Calculated properties

| Formula | Space group | System | Method | Remark | Result |
|---|---|---|---|---|---|
| Al₂As₃Ga₆N₅ | P1, no. 1 | neutral H at an interstitial site, 32-atom cell | DFT (r2SCAN) | - | DOS within ~0.4 eV of EF 0.100 states/eV per atom |
| AuMnPd₁₄ | P4/mmm, no. 123 | substitutional Cu impurity at the Pd site (site 3 of 5), 1 in 28 | HSE12s | doubtful | net spin magnetization integrated over the cell 18.66 Bohr magnetons |
| Cd₂MgS₃TeZn | Pm, no. 6 | - | PET-MAD-S 1.6 (machine-learned potential) | - | average volume per atom 25.4 Å3/atom |
| Al₂O₄Zn spinel | - | substitutional Se impurity at the Zn site, 25% Se | hybrid DFT (HSE06) | - | calculated largest spacing between adjacent energy levels near the Fermi level 3.320 eV; calculated E_LUMO − E_HOMO 3.320 eV |
| CaF₂Sr(112̄0) surface | R3̄m, no. 166 | 12.3 Å film | r2SCAN+SOC | - | calculated energy gap 0.00 eV |
| HfPbS₄Tl₂ | C2/c, no. 15 | neutral missing Tl atom, 32-atom cell | DFT (r2SCAN) | - | average nearest-neighbor outward relaxation at the defect site 0.019 Å; maximum atomic displacement in the host lattice 0.158 Å |
| TeTi | P4/nmm, no. 129 | neutral Ti self-interstitial, 32-atom cell, Te-rich | rVV10 | - | formation energy E_f 3.31 eV |
| Br₄I₂K₂Ta | I4/mmm, no. 139 | - | DFT (r2SCAN) | - | D_calc 4.358 g cm⁻³; mean nearest-neighbour (NN) spacing 2.873 Å; cell parameter a 7.481 Å; cell length c 11.34 Å; average distance from K to its 12 nearest neighbors 3.832 Å |
| S₈Se₂Sn₄Ti | C2/m, no. 12 | sheet, 2 layers | DFT (LDA) | - | electron affinity 6.16 eV |
| CaCu₄In | F4̄3m, no. 216 | substitutional Ti impurity at the Ca site, 1 in 4 | DFT (r2SCAN) | - | DOS within ~0.4 eV of EF 0.376 states/eV per atom |
| AgAuGe₂La(100) surface | I4̄m2, no. 119 | 8.7 Å film | PET-MAD-S 1.6 (machine-learned potential) | - | γ_surf 1.08 J/m^2 |
| Sb₂Zn(100) surface | P2₁/c, no. 14 | 9.8 Å film | HSEsol+SOC | doubtful: it includes the strain energy of another functional's geometry | γ_surf 0.30 J/m^2 |